bare Ru(0001) slab, reaction FC6H4NH2 → C6H5FN* + H* (by C-H scission), 1.01 nm² periodic slab, gas held at 10 Pa | transition-state theory on rev-vdW-DF2//r²SCAN+rVV10 (remark: this method missed its lab check on sticking probabilities) | Arrhenius activation energy of the reaction from the adsorbed state (250 °C): 0.75 eV | log10 of the rate constant of the reaction from the adsorbed state in s⁻¹ (250 °C): 6.0 | log10 of the reverse rate constant in s⁻¹ (250 °C): 7.8 | log10 of the reaction probability per collision (250 °C): 0.0